According to r2SCAN+rVV10, the reaction O-H* + Hf(NMe2)4 → O-Hf(NMe2)3* + HNMe2 (Hf(NMe2)4 = tetrakis(dimethylamido)hafnium) at a full inhibitor layer of methoxytrimethylsilane (bound by SiMe3(OMe) + H* → SiC3H9* + CH4O; 2.5 per nm²) on amorphous HfO2 with 6.7 OH per 100 Å² of surface (cell footprint 1.19 nm²) (remark: a surface atom is drawn up, over an unknown barrier; one patch of a glass that a learned potential made) has a reacting H-N distance at the transition state of 1.51 Å, a reacting Hf-O distance at the transition state of 2.25 Å, a reacting O-H distance at the transition state of 1.09 Å and a reacting Hf-N distance at the transition state of 2.23 Å.